First-principles data

mBJ predicts that AlBNAs (space group R3m) has a CBM effective mass of 0.39 m_e.